Calculated properties

We ran r2SCAN shifted to the HSE06 gap on ordered In1.5Al0.5F3 (Immm) and found that its refractive index at 589 nm (along a) is 2.08, its refractive index at 589 nm (along b) is 1.93 and its refractive index at 589 nm (along c) is 2.02.

We ran r2SCAN shifted to the HSE06 gap on RbGe3NbO9 (P-6c2) and found that its refractive index at 589 nm (across c) is 1.76 and its refractive index at 589 nm (along c) is 1.80.

We ran r2SCAN shifted to the HSE06 gap on Cu3(PO4)2 (R3) and found that its refractive index at 589 nm (across c) is 1.90 and its refractive index at 589 nm (along c) is 1.95.

When Bi2CuTiO6 (P21/c) is calculated with r2SCAN shifted to the HSE06 gap, the refractive index at 589 nm (nearly perpendicular to the ab plane) is 2.52, the refractive index at 589 nm (along b) is 2.63 and the refractive index at 589 nm (at 8° from a) is 2.68.